Calculated properties

Compound & Case & Theory & Remark & Eckart tunneling factor at the highest transition state (100 °C) & Eckart tunneling factor at the highest transition state (200 °C) & Eckart tunneling factor at the highest transition state (300 °C) & Eckart tunneling factor at the highest transition state (400 °C) \\
\hline
the gas-phase silylation SnCl4 + SiHCl3 → Sn(SiCl3)Cl3 + HCl & - & ωB97M-V//ωB97X-D3(BJ) & - & 3 & 1.9 & 1.5 & 1.3 \\
gas-phase reaction Ti(N(CH3)2)4 + SiH(NH2)3 → TiH(N(CH3)2)3 + Si(NH2)3(N(CH3)2) & second reactant: a molecular model of a hydride on nitride; surface modeled: silicon nitride & ωB97M-V//ωB97X-D3(BJ) & - & 1 & 1 & 1 & 1 \\
ligand redistribution MoOCl$_{4}$(g) + AlH(CH$_{3}$)$_{2}$(g) → MoH(O)Cl$_{3}$(g) + Al(CH$_{3}$)$_{2}$Cl(g) & - & ωB97M-V//ωB97X-D3(BJ) & - & 1 & 1 & 1 & 1 \\
the gas-phase protolysis InF3 + HCOOH → In(HCOO)F2 + HF & - & ωB97M-V//ωB97X-D3(BJ) & - & 1 & 1 & 1 & 1 \\
protonolysis reaction AlCl3(g) + HCOOH(g) → Al(HCOO)Cl2(g) + HCl(g) & - & ωB97M-V//ωB97X-D3(BJ) & - & 1 & 1 & 1 & 1 \\
the gas-phase reaction Ru(C2H5)Cp(CO)2 + HOSiH2OSiH2OH → Ru(OSiH2OSiH2OH)Cp(CO)2 + C2H6 & second reactant: a molecular model of a pair of neighbouring silanols; surface modeled: silica & ωB97M-V//ωB97X-D3(BJ) & - & 1 & 1 & 1 & 1 \\
reaction of AlH(CH$_{3}$)$_{2}$ with CH$_{3}$OH to form AlH(CH$_{3}$O)(CH$_{3}$) and CH$_{4}$ in the gas phase & - & ωB97M-V//ωB97X-D3(BJ) & - & 1 & 1 & 1 & 1 \\
gas-phase reaction Al(CH3CH(CH3)O)(CH3)2 + SiH(NH2)3 → AlH(CH3CH(CH3)O)(CH3) + Si(CH3)(NH2)3 & second reactant: a molecular model of a hydride on nitride; surface modeled: silicon nitride & ωB97M-V//ωB97X-D3(BJ) & another of the model's groups binds in the highest saddle, which may lie too low & 1 & 1 & 1 & 1 \\
gas-phase oxidative addition Rh(C2H4)(acac) + CH3CH2I → Rh(C2H4)(C2H5)(acac)I & acac: acetylacetonate & ωB97M-V//ωB97X-D3(BJ) & - & 1 & 1 & 1 & 1 \\
homogeneous gas reaction WO$_{2}$Cl$_{2}$ + SiH$_{2}$Cl$_{2}$ → WO(SiH$_{2}$ClO)Cl$_{3}$ (addition route) & - & ωB97M-V//ωB97X-D3(BJ) & - & 1 & 1 & 1 & 1 \\
gas-phase reaction Mo(MeCp)(CO)2(NO) + SiH(NH2)3 → MoH(CO)2(NO) + Si(NH2)3(cyclo[C(CH3)CHCHCHCH]) & second reactant: a molecular model of a hydride on nitride; surface modeled: silicon nitride & ωB97M-V//ωB97X-D3(BJ) & another of the model's groups binds in the highest saddle, which may lie too low & 1 & 1 & 1 & 1 \\
the gas-phase reaction SiCl3(CH2CH2CH3) + Si(NH2)(OSiH3)3 → SiCl2(NH2)(CH2CH2CH3) + SiCl(OSiH3)3 & second reactant: a molecular model of an amino group on oxide; surface modeled: silicon oxynitride & ωB97M-V//ωB97X-D3(BJ) & - & 1 & 1 & 1 & 1 \\